Simulation summary

NbVO$_{5}$ [Ama2] / DFT-LDA (remark: doubtful: it includes the strain energy of another functional's geometry) / ΔH$_{f}$: -2.72 eV atom⁻¹
CaLa$_{2}$O$_{4}$ [Fd$\bar{3}$m] / r²SCAN+D3(BJ) / ΔH$_{f}$: -3.43 eV atom⁻¹
SrSiAs$_{2}$ [I$\bar{4}$2d] / DFT-LDA / ΔH$_{f}$: -0.63 eV atom⁻¹
In$_{3}$Sn$_{2}$PbSb$_{3}$ [R3] / r2SCAN meta-GGA / ΔH$_{f}$: -0.03 eV atom⁻¹
Sr$_{3}$PBr$_{3}$ [Pm$\bar{3}$m] / DFT-LDA / ΔH$_{f}$: -2.22 eV atom⁻¹
Ti$_{3}$Pt$_{2}$Ga [P4/mmm] / SG4 / ΔH$_{f}$: -0.79 eV atom⁻¹
Ba$_{2}$CaZn$_{3}$O$_{3}$S$_{3}$ [R3] / r2SCAN meta-GGA / ΔH$_{f}$: -2.01 eV atom⁻¹
Nb$_{2}$V$_{2}$CN$_{3}$ [P2/m] / vdW-DF3-opt2 / ΔH$_{f}$: -1.09 eV atom⁻¹
ScTi2N [Cmmm] / HSE06 hybrid DFT / ΔH$_{f}$: -0.99 eV atom⁻¹
FeB-type HfSi [Pnma] / SevenNet-l3i5 (machine-learned potential) / ΔH$_{f}$: -0.83 eV atom⁻¹ [measured: formation enthalpy -142 kJ/mol, or -0.737 eV/atom (298 K)]
CaAuLi [Imm2] / PET-OMAD-S (machine-learned potential) / ΔH$_{f}$: -0.52 eV atom⁻¹
Au3In [P4/mmm] / DFT (PBEsol) / ΔH$_{f}$: -0.10 eV atom⁻¹
Zn$_{4}$TeSe$_{3}$ [Cm] / HSE06 hybrid DFT / ΔH$_{f}$: -0.68 eV atom⁻¹
ScInN$_{2}$ [P4/nmm] / PET-OMat-S (machine-learned potential) / ΔH$_{f}$: -0.82 eV atom⁻¹
LaFeGa5 [P4/mmm] / DFT-LDA (remark: not the ground state; doubtful) / ΔH$_{f}$: -0.41 eV atom⁻¹
NaGaPH [P3m1] / DFT-LDA / ΔH$_{f}$: -0.41 eV atom⁻¹
Pb2Sn2SeTe3 [R3m] / HSE06 hybrid DFT / ΔH$_{f}$: -0.40 eV atom⁻¹
Na$_{2}$TiCrS$_{4}$ [P2/m] / MACE-MPA-0 (machine-learned potential) / ΔH$_{f}$: -1.14 eV atom⁻¹
Rh$_{3}$CuIn$_{4}$ [P4/mmm] / DFT (PBEsol) / ΔH$_{f}$: -0.30 eV atom⁻¹
MgY3O [Pm-3m] / SCAN+rVV10 / ΔH$_{f}$: -1.37 eV atom⁻¹
Ca$_{2}$Zn$_{5}$O$_{7}$ [R3m] / DFT (PBEsol) / ΔH$_{f}$: -1.79 eV atom⁻¹
PdSiS$_{3}$ [C2/m] / r²SCAN+rVV10 / ΔH$_{f}$: -0.69 eV atom⁻¹
BaSr3Pt2I2 [Pm] / PET-MAD-S 1.6 (machine-learned potential) / ΔH$_{f}$: -1.33 eV atom⁻¹
Cs2TeBr3Cl3 [Cm] / PBEsol+D3(BJ) / ΔH$_{f}$: -1.72 eV atom⁻¹